First-principles data

Zn4S3O (Pm-3m)
functional: PET-OMAD-S (machine-learned potential)
remark: doubtful: the cell and its end members may not have kept one structure
energy of mixing from ZnO and ZnS in the Fm-3m structure: 154.4 meV/atom